Simulation summary

- amorphous Si3N4 with 4.3 NH2 and 4.3 NH per 100 Å² of surface, reaction N-H* + MoCl5 → N-MoCl4* + HCl at a full inhibitor layer of dichlorodimethylsilane (bound by SiMe2Cl2 + H* → SiC2H6Cl* + HCl; 2.6 per nm²), 1.16 nm² surface unit cell, gas-phase pressure of 10 Pa: transition-state theory on optB88-vdW//r²SCAN+rVV10 (remark: not checked against measurements; from a constrained structure, not a true saddle; its edge-sharing tetrahedra may be unusually reactive; its electronic state is in doubt; one patch of a glass that a learned potential made; the slab has a lower form; with estimated vibrations) log10 of the site-normalized net reaction rate in s⁻¹ at 250 °C, with competing channels neglected -5.3, log10 of the site-normalized net reaction rate in s⁻¹ at 400 °C, with competing channels neglected -4.6, log10 of the site-normalized net reaction rate in s⁻¹ at 550 °C, with competing channels neglected -4.1